How well do first-principles methods describe TcP4 (Pbca)?

### Density
| source | value | notes |
|---|---|---|
| DFT-r2SCAN | 4.68 g/cm³ | calculated |
| lab | 4.75 g/cm³ | r (orthorhombic), 298 K, X-ray density |